orthorhombic SrNi2PH (Cmcm) by DFT (r2SCAN) => minimum nickel–hydrogen bond distance d_min 1.99 Å, minimum nickel–phosphorus bond distance d_min 2.27 Å, minimum strontium–hydrogen bond distance d_min 2.55 Å
RuRhGaSn (F-43m) by DFT (r2SCAN) (remark: metallic, and in good metals electrons carry most of the heat) => K/μ 3.23, longitudinal sound velocity 5.08 km s⁻¹, S-wave velocity V_S 2.38 km s⁻¹, mean sound velocity v_m 2.68 km s⁻¹, Debye temperature θ_D 322 K, lower limit of lattice thermal conductivity 0.90 W m-1 K-1
tetragonal YRhBi2 (I4/mmm) by r²SCAN+rVV10 => volume-normalized absorption cross section of a small nanosphere in water (400–700 nm) 18 μm²/μm³, volume-normalized absorption cross section of a small nanosphere in water (700–1350 nm) 5.1 μm²/μm³
tetragonal Ba2PtO4 (I41/acd) by DFT (r2SCAN) => in-plane (ab) hole effective mass 1.3 m0, hole effective mass along the c axis 9.8 m0
C14H17NO5 (P21) by r²SCAN+rVV10 => m_e*[010] 9.0 m0, effective mass of electrons along the crystallographic a axis 43 m0
Ti3Zn2N (P4132) by DFT (r2SCAN) => minimum titanium–nitrogen bond distance d_min 2.13 Å, Zn–Zn nearest-neighbor distance 2.51 Å
orthorhombic BaZr4N6 (Cmcm) by r²SCAN shifted to the HSE06 gap => theoretical absorption onset energy minus bandgap 0.10 eV, threshold energy for direct absorption of 10 per micrometer 2.36 eV, α at 589 nm (direct transitions only) 2.5 per μm, η_max of an ideal 0.5 μm thick solar cell (direct transitions only) 28.0 %
monoclinic C5H8Cl3GaN2 (C2/c) by r²SCAN+rVV10 => minimum hydrogen–carbon bond distance d_min 1.08 Å, minimum nitrogen–carbon bond distance d_min 1.35 Å, minimum gallium–carbon bond distance d_min 1.98 Å, minimum gallium–chlorine bond distance d_min 2.17 Å
monoclinic BaAs2S4 (P21/c) by r²SCAN+rVV10 => n(Ba 5p) per atom summed over filled states 6.0, occupied Ba 5p band center relative to the valence band maximum -12.35 eV, n(As 4s) per atom summed over filled states 1.8, occupied As 4s band center relative to the valence band maximum -10.26 eV, n(As 4p) per atom summed over filled states 2.7, n(S 3p) per atom summed over filled states 4.7
orthorhombic Sr2NiCu3 (Fmmm) by DFT (r2SCAN) => DOS(E_F) 0.42 per eV per atom
rhombohedral RuPd2Pt2 (R-3m) by DFT (r2SCAN) => elastic stiffness C11 372 GPa, elastic stiffness C12 195 GPa, elastic stiffness C13 164 GPa, elastic stiffness C33 380 GPa, elastic stiffness C44 56.2 GPa, elastic stiffness C14 15.0 GPa
monoclinic C7H5N (benzonitrile) (C2/c) by r²SCAN+rVV10 => density of states effective mass for electrons 5.4 m0, 300 K effective density of conduction-band states N_C 3.1e+20 cm^-3, splitting between the lowest and second-lowest conduction bands 0.26 eV, effective mass (holes) 2.7 m0, density of states effective mass of holes 4.0 m0, effective density of states in the valence band at 300 K 2e+20 cm^-3
rhombohedral TlSnBr3 (R3c) by r²SCAN+rVV10 => energy spacing of the two uppermost valence bands 0.13 eV
Cs4NpBr7 (C2/m) by r²SCAN+rVV10 => magnetic polarization J 0.089 T
monoclinic NpAsTe (P21/m) by r²SCAN+rVV10 => density of states at the Fermi energy including spin-orbit interaction 0.30 per eV per atom
MgPaSbO6 (P-31c) by DFT (r2SCAN) => energy spacing of the two uppermost valence bands 0.22 eV
tetragonal Na5GdMo4O16 (I41/a) by r²SCAN shifted to the HSE06 gap => n(0) 1.90, electronic part of the relative permittivity (ε_el) 3.62, n(589 nm) 1.95, Δn (long-wavelength limit) 0.003, birefringence value (Δn) at λ = 589 nm 0.004, Abbe no. 30
tetragonal ZnSn4 (I4/mmm) by DFT (r2SCAN) => ε_2^inter(0.5 eV) 108, ε_2^inter(0.75 eV) 80, ε_2^inter(1 eV) 53, ε_2^inter(1.25 eV) 31, ε_2^inter(1.5 eV) 19, ε_2^inter(2 eV) 9.3
monoclinic Sc4AsPSe2 (P2/m) by DFT (r2SCAN) => energy width ΔE of the hyperbolic window 0.00 eV, mean imaginary part of the interband dielectric function from 800 to 2500 nm 4.2
trigonal K3Li2PtF9 (P-3m1) by DFT (r2SCAN) => density of states effective mass for electrons 8.1 m0, 300 K effective density of conduction-band states N_C 5.8e+20 cm^-3, splitting between the lowest and second-lowest conduction bands 0.12 eV, effective mass (holes) 12 m0, density of states effective mass of holes 24 m0, effective density of states in the valence band at 300 K 3e+21 cm^-3
cubic Ba2ZnPaO6 (Fm-3m) by DFT (r2SCAN) => formation energy per atom -2.91 eV/atom
Zr2As3Se (P4mm) by DFT (r2SCAN) => ε_2^inter(3 eV) 17, ε_2^inter(5 eV) 15
tetragonal Sc2CoCu2 (I4/mmm) by DFT (r2SCAN) => ε_2^inter(0.5 eV) 55, ε_2^inter(0.75 eV) 33, ε_2^inter(1 eV) 18, ε_2^inter(1.25 eV) 13, ε_2^inter(1.5 eV) 16, ε_2^inter(2 eV) 14
monoclinic Mn3Al4Si2 (C2) by DFT (r2SCAN) => n(Mn 3d) per atom summed over filled states 6.0, E_F-referenced center of mass of the occupied Mn 3d partial DOS -1.90 eV, n(Al 3p) per atom summed over filled states 2.3, E_F-referenced center of mass of the occupied Al 3p partial DOS -4.24 eV, n(Si 3p) per atom summed over filled states 2.8, E_F-referenced center of mass of the occupied Si 3p partial DOS -4.38 eV